Crystal & Case & Functional & Remark & Initial-state adsorption energy ΔE_ads (negative if energetically favourable) [eV] & Reaction energy from separated reactants to separated products [eV] & Reaction energy ΔEr before product desorption, referenced to the separated reactants [eV] & Desorption energy of the gas-phase product [eV] \\
\hline
(101) face of α-cristobalite (SiO2) bearing 4.9 single silanols (≡Si–OH) per square nanometre & reaction O-In(NMe2)2* + NH3 → O-In(NH2)(NMe2)* + HNMe2 (co-reactant's ligand exchange; following O-H* + In(NMe2)3 → O-In(NMe2)2* + HNMe2; the grafted In is bonded to one O and one OH of the surface), 1.63 nm² supercell & HSE06-D3(BJ)//r2SCAN+rVV10 with a CCSD(T) cluster correction & not checked against measurements; the starting surface has a lower form & -0.84 & 0.75 & -0.58 & 1.33 \\
Si(100)-(2×1) fully terminated by H–Si–Si–NH2 dimers, all oriented the same way along the row & reaction N-H* + AlCl3 → N-AlCl2* + HCl (first ligand exchange), 1.18 nm² supercell & HSE06-D3(BJ)//r2SCAN+rVV10 with a CCSD(T) cluster correction & not checked against measurements & -2.14 & -0.90 & -1.24 & 0.34 \\